Calculated properties

crystal & space group & system & theory & ionization potential (IP) [eV] \\
\hline
InAgP$_2$Se$_6$ & P$\bar{3}$1c & freestanding sheet, layer count 1 & HISS & 6.36 \\
barium tin niobium oxide BaSnNb$_2$O$_8$ & C2/m & (100) surface plane, d$_{slab}$ = 9.0 Å & HSE03 & 6.81 \\
antifluorite dimagnesium carbide (111) surface & - & d$_{slab}$ = 15.7 Å & GGA-PBEsol & 3.03 \\
Bi$_2$S$_2$Te & R$\bar{3}$m & freestanding sheet, 2-layer-thick film & PBEsol+D3(BJ) & 6.17 \\
dicalcium silicate (Ca$_2$SiO$_4$) & C2/c & (010) surface plane, d$_{slab}$ = 11.0 Å & r²SCAN+D3(BJ) & 6.78 \\
K2MnCl4Br2 & I4/mmm & (101) surface, 5.7 Å film & r²SCAN & 6.72 \\
GaInSSe (100) surface & Pmn2$_1$ & d$_{slab}$ = 9.7 Å & HISS & 6.41 \\
Rh2WO6 & P42/mnm & (001) surface, 13.5 Å film & r²SCAN+SOC & 4.28 \\